{"formula": "HfB2", "sg": "P6/mmm", "case": "dissolved Ti, rich limits set by the pure elements or spontaneous vacancies, ignoring other compounds", "xc": "PBEsol on r2SCAN geometries", "remark": "not checked against measurements; may not be converged with the cell's size; this route is in doubt", "Q_int (equilibrium, Hf-rich, from the most stable site) [eV]": 12.87, "Q_int (equilibrium, B-rich, from the most stable site) [eV]": 16.11}
{"formula": "NbC", "sg": "Fm-3m", "case": "Cl trapped at a vacancy of C, Cl next to 6 Nb and 12 C", "xc": "PBEsol on rescaled r2SCAN geometries", "remark": "not checked against measurements; the small cell strains the interstitial, raising its energy", "vacancy trapping energy of interstitial chlorine neglecting zero-point energy (positive when trapping is favorable) [eV]": 4.70, "Cl–vacancy binding energy (relative to interstitial Cl, positive for attraction, with r2SCAN ZPE correction) [eV]": 4.70}
{"formula": "pristine (111) facet of Ag", "case": "ordered monolayer of the phosphonic acid C12H11O3P (R-PO(OH)2 → RPO3H* + ½ H2, R = biphenyl-4-yl)", "xc": "optB88-vdW on rev-vdW-DF2 geometries", "remark": "not checked against measurements; a small difference, which magnifies errors", "ΔE_rxn per additional molecule for a coverage change from 3.47 to 3.97 nm⁻² (exothermic if negative) [eV]": -3.3, "ΔE_rxn per additional molecule for a coverage change from 3.97 to 4.63 nm⁻² (exothermic if negative) [eV]": -2.3}
{"formula": "vanadium mononitride", "sg": "P6̄m2, No. 187", "case": "Ta diffusion via vacancies, on the V sublattice, in a pair with one V vacancy", "xc": "DFT-r2SCAN", "Bader charge on Ta at the saddle point [e]": 2.23, "local magnetic moment on Ta in the transition state [Bohr magnetons]": 0, "V_rel (saddle point) [Å3]": 4.9, "minimum Ta-N distance at the transition state [Å]": 1.94, "minimum Ta-V distance at the transition state [Å]": 2.34}
{"formula": "the reaction H2O* → OH* + H* on Mo(321) precovered with 3.0 (CH3)3CN per nm²", "case": "1.67 nm² cell", "xc": "r2SCAN+rVV10//rev-vdW-DF2", "remark": "the same calculation in rev-vdW-DF2 missed its lab check on clean surfaces' barriers; the layer has a lower arrangement that the search missed; counts from the reactant's rearranged layer; the top may be too high, as its layer is in a higher form than the reactant's; the search may have missed a lower arrangement of the layer", "reverse barrier referenced to the products adsorbed separately [eV]": 2.28}
{"formula": "the reaction cyclo[CCCHCHCH]* → CHCHCHCC* on Al/Cu-terminated η2-CuAl(001) (axes b < c < a)", "xc": "harmonic transition-state theory on optB88-vdW//rev-vdW-DF2", "remark": "the same calculation in rev-vdW-DF2 missed its lab check on barriers; the surface itself rearranges", "common logarithm of the rate constant of the back reaction in s⁻¹ at 300 °C": 7.6}
{"formula": "reaction Rh(hfac)(CO)2* + O* → Rh(hfac)(CO)* + CO2* on Rh(111) precovered with 7.6 O per nm²", "case": "1.57 nm² cell, hfac: hexafluoroacetylacetonate", "xc": "harmonic transition-state theory on rev-vdW-DF2", "remark": "this method missed its lab check on clean surfaces' barriers; the layer rearranges into a higher form than its reference, and a lower one may exist; the layer has a lower arrangement that the search missed; the search may have missed a lower arrangement of the layer; the barrier may be too low, as DFT didn't follow the whole path; DFT didn't follow the whole path; may be too fast, as any rise to the separated fragments isn't counted", "200 °C forward rate constant per site at unit coverages, log10(k/s⁻¹)": -0.7, "300 °C forward rate constant per site at unit coverages, log10(k/s⁻¹)": 1.7, "400 °C forward rate constant per site at unit coverages, log10(k/s⁻¹)": 3.4}
{"formula": "monoclinic ZrO2", "sg": "P21/c", "case": "Pd on Zr's site, charge +1, spin 1/2, about C1 symmetry, nucleus: Zr with 7 O at 2.03 to 2.39 Å, 2.39 Å from the atom with the most spin", "xc": "PBEsol on HSE06 geometries", "remark": "not checked against measurements; a lower, rearranged state exists", "⁹¹Zr quadrupole coupling constant C_Q [MHz]": -38.3}
{"formula": "α-Al₂O₃(0001) (hydroxylated, bridging OH: 15.3 nm⁻²)", "case": "band of the bend of CH bonded to two C (mixed with the skeletal bend at C bonded to two C and Si; the 8th highest in wavenumber of 9 such; one mode per cell) at the reacting site after the step O-H* + SiPh(OMe)3 → O-SiPh(OMe)2* + MeOH, in-plane cell area of 1.4 nm²", "xc": "DFT-PBEsol", "remark": "such values missed their lab check in r2SCAN+rVV10; the product may have lower forms", "wave number (harmonic) [cm^-1]": 736}
{"formula": "SiH₃SiH₂ on the Si-terminated TiSi₂(111) slab (Strukturbericht C54, initial F adatom density 15.4 per nm²)", "case": "in-plane cell area 1.36 nm²", "xc": "rev-vdW-DF2", "remark": "the surface itself rearranges; the layer rearranges into a lower form than its reference; the layer has a lower arrangement that the search missed; may include a further rebuilding of the surface", "net adsorbate charge (Bader partitioning of the electron density) [e]": 0.63, "work-function difference between the surface with and without the adsorbate [eV]": -0.95, "harmonic ν_max of the adsorbate [cm^-1]": 2208}
{"formula": "BN", "sg": "F-43m", "case": "Nb on B's site", "xc": "DFT-HSE06", "zero-phonon transition energy for hole capture by the q = 0 defect [eV]": 3.37, "lattice relaxation energy for hole capture by the 0 charge state [eV]": 0.46, "⟨ħω⟩ (h⁺ capture, initial q = 0) [meV]": 129, "HR factor S, lower limit (h⁺ capture, charge state 0)": 3.5, "classical activation energy for non-radiative capture of a hole by the defect with charge 0 [eV]": 4.62, "emission maximum assuming radiative hole capture by a center of charge 0 [eV]": 2.91}
{"formula": "sigma-5 (310)[001] symmetric tilt grain boundary in fcc Cu with Rh impurity", "case": "replacing Cu at the most open boundary site, coverage of one solute atom per 0.81 nm²", "xc": "DFT-r2SCAN", "remark": "this method missed its lab check", "E_seg vs. substitutional solute in bulk Cu (E_seg < 0: segregation favored) [eV]": -0.26}
{"formula": "interstitial H near the interface of amorphous SiO2 on monolayer MoS2", "case": "0.4 Å into the monolayer MoS2 from interface 1, bonded to 1 O at charge +1, bonded to 1 S at charge -1", "xc": "HISS", "remark": "one site in one model; includes a wider rearrangement of the stack; its depth differs with its charge; the same calculation in HSE06 missed its lab check", "energy separation from the monolayer MoS₂ VBM up to the (+1/-1) transition level [eV]": 1.82}
{"formula": "a-InGaZnO (In:Ga:Zn = 3:2:1)", "case": "O atom (of a hydroxyl; neighbours In at 2.09 Å (which has 5 O), In at 2.19 Å (6 O); H at 0.985 Å; 0.98 Å from the defect) at interstitial H (charge +1; as a hydroxyl; nearest metals In at 2.5 Å, In at 2.7 Å, In at 2.7 Å, In at 2.9 Å and Ga at 2.9 Å)", "xc": "r2SCAN with a full core hole", "remark": "such values missed their lab check; a learned potential made the glass", "oxygen K-edge absorption threshold shift ΔE relative to the same atom in the absence of the defect [eV]": 1.89, "O K-edge absorption centroid shift relative to the same atom without the defect [eV]": 0.62}
{"formula": "α-cristobalite SiO2(101) with 4.9 single silanols per nm²", "case": "C atom (in C2H3Cl2HfO2; bonded to 2 O and C) of the adsorbed product of the step O-HfCl3* + AcOH → O-HfCl2(OAc)* + HCl (earlier: HfCl4 binds at O-H and loses Cl as HCl), coverage 0.61 per nm²", "xc": "r2SCAN ΔSCF on r2SCAN+rVV10 geometries", "remark": "not checked against measurements; the product may have lower forms", "initial-state C 1s binding energy shift with respect to C bound to 2 O and another C in gaseous AcOH [eV]": 1.09}
{"formula": "Ti-doped 3C-SiC (F-43m) with 3.12% of the C sites substituted (1.5×10²¹ cm⁻³)", "case": "non-SOC calculation, ordered array of charge-neutral dopants, undoped r2SCAN cell parameters, dopant point group 3m", "xc": "DFT-r2SCAN", "remark": "not checked against measurements", "mean energy of the Ti d level in the conduction band relative to the VBM [eV]": 3.20, "bottom of the Ti d level in the conduction band, measured from the valence band maximum [eV]": 2.51, "upper limit of the conduction-band Ti d level above the valence band maximum (VBM) [eV]": 4.33, "Ti d-level filling in the conduction band [%]": 0.0, "Ti site-projected character of the CB-resonant Ti d state [%]": 42}
{"formula": "SiH₂Cl₂* → SiH₂Cl* + Cl* on Ni/Si-terminated NiSi(111) with 8.6 preadsorbed CO per nm²", "case": "in-plane cell area 1.16 nm²", "xc": "r2SCAN+rVV10//rev-vdW-DF2", "remark": "the same calculation in rev-vdW-DF2 missed its lab check on clean surfaces' barriers; the barrier may be too high, as the path starts above the reactants' lowest state; the layer rearranges into a higher form than its reference, and a lower one may exist; the clean surface's value is doubtful; it binds differently on the clean surface", "transition-state energy relative to that on the clean surface, both referenced to the gas phase [eV]": 2.79}
{"formula": "SiO₂ on (001) silicon (model 2)", "case": "Si atom (bonded to 3 O at 1.61 to 1.65 Å and 1 Si at 2.49 Å; 1.2 Å from the defect's centre; 5.6 Å into the amorphous SiO2 from the other interface) at an O vacancy (charge 0; 5.2 Å into the amorphous SiO2 from the interface) in a stack", "xc": "PBEsol ΔSCF on HSE06 geometries", "remark": "atoms' shifts narrowly missed their lab check; one small model of the interface; the frozen core made Si's shifts 12% too large in test molecules; includes this model's interface dipole", "binding-energy shift of the Si 2p photoemission line from its mean position in the defect-free Si interior [eV]": 3.38, "initial-state contribution to the Si 2p core-level shift relative to the mean line position inside the defect-free Si [eV]": 1.50, "screening contribution to the Si 2p binding-energy shift with respect to the average inside the silicon without the defect [eV]": 1.88}
{"formula": "hydroxylated wurtzite ZnO(0001) (5.6 bridging OH nm⁻²)", "case": "reaction O-ZnEt* + O → O-ZnO* + Et (ligand's substitution by a radical; following O-H* + ZnEt2 → O-ZnEt* + C2H6; the grafted Zn is bonded to one O and one OH of the surface), A = 1.08 nm² per surface cell", "xc": "RPBE//r2SCAN+rVV10", "remark": "not checked against measurements; other bonds change too; the polar slab has an unscreened field", "E_rxn (separated products vs. separated reactants) [eV]": -1.54}
{"formula": "W(110) bearing 0.9 terrace Br per nm²", "case": "etch step *WBr4 + *Br → WBr5(g) (the W is an adatom, and takes Br from the terrace), surface area of 1.13 nm² per cell", "xc": "r2SCAN+rVV10", "remark": "not checked against measurements; its electronic state is in doubt; the open-shell product is less sure", "desorption energy of the gaseous product from its lowest adsorbed form found [eV]": 6.70}
{"formula": "the aqueous cleavage of the Si-O bond of Si(CH2NH2)(OH)2-OSiH3 (a cluster model of a low-k film or a silane's monolayer) by F⁻", "case": "3 further explicit waters, etchant at 1 mol/L, associative path", "xc": "ωB97M-V/C-PCM//B3LYP-D4", "remark": "this method missed its lab check", "Gibbs free energy barrier at 25 °C (largest rise from the reactants or any preceding minimum) [kJ/mol]": 54.8, "log10 of the reaction rate per bond in 1/s from the Eyring equation at 25 °C with 1 M etchant": 3.2}
{"formula": "titanium silicocarbide", "sg": "P6₃/mmc, No. 194", "case": "interstitial O (Oᵢ) diffusion, O on the C site with that atom kicked out in the ground state, along the fastest diffusion direction, in the (001) plane", "xc": "RPBE + harmonic transition-state theory on rescaled r2SCAN geometries and vibrations", "remark": "not checked against measurements; the lowest interstitial has a host atom off its site, which may take a high barrier to reach; most of the impurity would be trapped at vacancies, so a measured diffusivity would be lower; reaching this path from the most stable site may cost more", "log10 of the diffusion coefficient in m²/s at 100 °C": -21.1, "log10 of the diffusion coefficient in m²/s at 400 °C": -14.6, "log10 of the diffusion coefficient in m²/s at 800 °C": -11.6, "activation energy for diffusion from the Arrhenius slope at 400 °C [eV]": 1.07, "log10 of the diffusion pre-exponential factor D_0 (m²/s) at 400 °C": -6.6}
{"formula": "sigma-5 (310)[001] symmetric tilt grain boundary in fcc Ir with Sn impurity", "case": "solute coverage of one atom per 0.94 nm²", "xc": "RPBE", "remark": "only its sign in r2SCAN was checked against measurements", "effect of solute on work of separation, per solute atom, Rice-Wang (positive = cohesion-enhancing, negative = embrittling), without solute rearrangement to other surface sites [eV]": -1.23}
{"formula": "CH₃N(CH₃)CH₂CH* → CH₃N(CH₃)CHCH* + H* on Co/Si-terminated CoSi₂(110)", "xc": "RPBE//rev-vdW-DF2", "reaction barrier measured from the adsorbed reactant [eV]": 0.88}
{"formula": "Ta2N", "sg": "P-31m", "case": "Sb on Ta's site, rich limits set by the pure elements or spontaneous vacancies, ignoring other compounds", "xc": "PBEsol on r2SCAN geometries", "remark": "not checked against measurements", "solution energy of Sb under Ta-rich conditions, relative to bulk Sb [eV]": 4.28, "solution energy of Sb under N-rich conditions, relative to bulk Sb [eV]": 2.69}
{"formula": "a-Al₂O₃ on a-In₃GaZn₂O₈", "case": "O vacancy (charge 0; 2.1 Å into the amorphous Al2O3 from the interface; nearest its centre are Al at 1.5 Å, Al at 1.5 Å and O at 2.6 Å) in a stack", "xc": "PBEsol on HSE06 geometries", "remark": "atoms' shifts narrowly missed their lab check; one small model of the interface", "defect-induced initial-state Al 2p CLS of a single atom at 3.3 Å from the centre of the defect [eV]": 0.06, "initial-state contribution to the defect-induced O 1s binding-energy shift ΔE_B, averaged over 2 atoms 3.4 Å from the defect center (algebraically lower of 2 distinct shifts at that distance) [eV]": 0.05, "defect-induced O 1s core-level binding energy shift (initial-state approximation, single atom at 3.4 Å from the defect centre, higher-valued of 2 groups there) [eV]": 0.10}
{"formula": "ZnSe (F-43m) with Al on 3.12% of the Zn sites (6.9×10²⁰ cm⁻³)", "case": "periodic array of neutral dopants, at the undoped r2SCAN lattice, no spin-orbit coupling", "xc": "HSE06 on r2SCAN geometries", "remark": "this method missed its lab check", "calculated E_g(doped) − E_g(undoped), taken between host-like band edges [eV]": -0.063}
{"formula": "iridium dioxide", "sg": "P4₂/mnm, No. 136", "case": "interstitial Cl (Clᵢ), lowest-energy site, Cl referenced to gas-phase Cl₂", "xc": "RPBE on rescaled r2SCAN geometries", "remark": "not checked against measurements", "solution energy E_sol excluding zero-point energy [eV]": 6.20, "solution energy including r2SCAN zero-point energy [eV]": 6.25}
{"formula": "HfO₂, tetragonal, S.G. P42/nmc, cation sites 3.12% Sr and 6.25% Ta", "case": "zero external stress, random alloy modelled by one Hf₂₉Ta₂SrO₆₄ SQS", "xc": "DFT-HSE06", "remark": "the same calculation in r2SCAN+rVV10 missed its lab check; the tetragonal cell is distorted, and is tetragonal only on average", "mean static dielectric constant at fixed strain": 28.4, "smallest principal component of the clamped static dielectric tensor": 22.8, "second-largest principal static permittivity at constant strain": 29.8, "largest principal static dielectric constant at fixed strain": 32.6}
{"formula": "gaseous Ru(OAc)3", "case": "name: tris(acetato)ruthenium", "xc": "G0W0@ωB97X-D3(BJ)//ωB97X-D3(BJ)", "remark": "not checked against measurements", "negative of the energy of occupied level 19 relative to vacuum, counted from the highest, degenerate levels grouped [eV]": 18.5, "negative of the energy of occupied level 20 relative to vacuum, counted from the highest, degenerate levels grouped [eV]": 24.4, "negative of the energy of occupied level 21 relative to vacuum, counted from the highest, degenerate levels grouped [eV]": 30.2, "negative of the energy of occupied level 22 relative to vacuum, counted from the highest, degenerate levels grouped [eV]": 33.5}
{"formula": "zirconium orthosilicate", "sg": "I4₁/amd, No. 141", "case": "La–Y complex (La_Zr–Y_Zr), charge 0, spin 1, about C1 symmetry, nucleus: Y with 8 O at 2.20 to 2.62 Å, part of the defect, 6.04 Å from the atom with the most spin", "xc": "DFT-HSE06", "remark": "the defect's images may have set the spin's place; the isotropic part lacks core polarization", "⁸⁹Y isotropic hyperfine coupling constant [MHz]": 4.32, "A_dip(⁸⁹Y) (A∥ = A_iso + 2A_dip) [MHz]": -0.90}
{"formula": "pentatitanium trisilicide", "sg": "P6₃/mcm, No. 193", "case": "C bound to the Si vacancy, C coordinated by 6 Ti, vacancy formation energy included, referenced to diamond and elemental Si", "xc": "RPBE on rescaled r2SCAN geometries", "remark": "not checked against measurements", "solution energy E_sol excluding zero-point energy [eV]": 1.70}